Calculations on subsurface interstitial H under the ferromagnetic Co(0001) surface (the most weakly bound atom of an adsorbed layer of 14.7 H atoms/nm² (7 per cell), with the others left on the surface, most stable site up to 2.15 Å deep) with rev-vdW-DF2 (remark: this method missed its lab check on pure metals) yield an energy relative to the H adatom of 0.59 eV.

With rev-vdW-DF2, we obtain for H at a subsurface interstitial site of Mo(111) (1.9 hydrogen atoms per nm², in the most stable of the sites lying 2.15 to 4.3 Å under the surface) (remark: this method missed its lab check on pure metals) an energy relative to the H adatom of 1.08 eV.

With rev-vdW-DF2, we obtain for subsurface interstitial H under the TiN(100) surface (the most weakly bound atom of an adsorbed layer of 9.8 H atoms/nm² (7 per cell), with the others left on the surface, most stable site up to 2.15 Å deep) (remark: this method missed its lab check on pure metals; metastable, as a structure with two adatoms bonded lies lower; reference state: metastable, as a structure with two adatoms bonded lies lower) an energy relative to the H adatom of 0.86 eV.

With RPBE on rescaled rev-vdW-DF2 geometries, we obtain for interstitial H beneath the Ni-terminated (100) surface of δ-Ni$_{2}$Si (axis convention b < a < c, 9.6 H atoms per nm² (5 per cell), most weakly bound atom in the most stable site within the top 2.15 Å below the surface, other atoms of the layer left on the surface) (remark: the same calculation in rev-vdW-DF2 missed its lab check on pure metals; reference state: metastable, as a structure with two adatoms bonded lies lower) an energy relative to the H adatom of 0.82 eV.

Calculations on subsurface hydrogen occupying an interstitial position in Si-terminated ZrSi$_{2}$(021) (axes c < a < b, the most weakly bound atom of an adsorbed layer of 9.8 H atoms/nm² (6 per cell), with the others left on the surface, most stable site 2.58 to 5.16 Å deep) with RPBE on rescaled rev-vdW-DF2 geometries (remark: the same calculation in rev-vdW-DF2 missed its lab check on pure metals) yield an energy relative to the H adatom of 1.07 eV.